First-principles data

With MACE-MPA-0 (machine-learned potential), we obtain for Cr replacing W in WC-type tungsten mononitride (1 in 18) a substitution energy of -0.7 eV.
Calculations on a neutral vacant La site in a sheet of LaTe2S (32-atom cell, from the pure elements) with PET-OMat-S (machine-learned potential) yield a formation energy of 5.9 eV.
Calculations on the MgY4Zn2Al(10-10) surface in R-3m, no. 166 (4.4 Å film) with r2SCAN+D3(BJ)-ATM yield a work function of 3.3 eV.
With r2SCAN+SOC, we obtain for Lu2Sc4Al2N in I4/mmm, no. 139 a volume of 20 Å³/atom.